DFT results

[CHGNet 0.3.0 (machine-learned potential)] Nb2 Se3 Te1, free-standing 2D crystal, strained +2% along both in-plane axes: strain energy = 5.857 meV/atom, mean normal membrane stress (tension positive) = 1.262 N/m
[Tersoff (force field)] SiO2 in C2, -2% biaxial strain in the (001) plane: strain energy = 5.075 meV/atom, half-trace of the in-plane stress tensor (compression negative) = -2.145 GPa
[LDA] PbGa2O4 in Cc, +1.5% biaxial strain in the (001) plane: strain energy = 2.965 meV/atom, half-trace of the in-plane stress tensor (compression negative) = 2.127 GPa
[PET-OMat-S (machine-learned potential)] HfV2H4 in I41/a, -1.5% biaxial strain in the (001) plane: strain energy = 2.992 meV/atom, half-trace of the in-plane stress tensor (compression negative) = -3.930 GPa
[PET-OMat-S (machine-learned potential)] Al5 Cu3 in No. 25, ε_[001] = -0.75%, uniaxial: strain energy = 0.208 meV/atom, stress along the uniaxial loading direction (positive for tension) = -0.680 GPa
[PET-OMat-S (machine-learned potential)] cubic lanthanum aluminum oxide in No. 221, shear strain of +0.75% between the [110] and [001] directions: strain energy = 0.298 meV/atom, τ = 1.125 GPa
[PET-OMat-S (machine-learned potential)] Ba3 Nb2 O9 Sr1 in No. 194, ε_[1-100] = +1.5%, uniaxial: strain energy = 1.374 meV/atom, stress along the uniaxial loading direction (positive for tension) = 1.656 GPa
[GGA-PBEsol] Al3 As3 Ga2 Sb2 in No. 160, +3% (11-20) biaxial strain, out-of-plane dimension fixed: strain energy = 19.04 meV/atom, half-trace of the in-plane stress tensor (compression negative) = 3.867 GPa